Simulation summary

Compound & System & Theory & Remark & Isotropic ¹¹B hyperfine coupling a [MHz] & Axial ¹¹B hyperfine coupling b (A∥ = a + 2b) [MHz] \\
\hline
zincblende boron nitride & magnesium–hydrogen defect pair (Mg$_{\mathrm{B}}$–H$_{\mathrm{i}}$), charge +1, spin 1/2, about Cs symmetry, nucleus: B with 4 N at 1.52 to 1.57 Å, 1.52 Å from the atom with the most spin & DFT-HSE06 & probably depends on the cell's size; in a test radical the isotropic part was over 25% off the all-electron value & -15.2 & -1.13 \\